Simulation summary

dried amorphous SiO2, with strained, exposed Si and 1.4 free OH per nm², intact adsorbed MeCHO, coverage 0.69 per nm²; r²SCAN on r²SCAN+rVV10 geometries (remark: one small patch, and a learned potential made the glass; the surface is metastable, as it has a lower form; at best metastable, as a reacted form is lower); vacuum level (VL) shift due to the adsorbate, referenced to the adsorbate-free surface -1.05 eV
amorphous HfO2 with a surface OH density of 6.7 nm⁻², intact adsorbed SiMe3(OEt), surface concentration Γ = 0.84 nm⁻²; r²SCAN on r²SCAN+rVV10 geometries (remark: one small patch, and a learned potential made the glass); vacuum level (VL) shift due to the adsorbate, referenced to the adsorbate-free surface -0.38 eV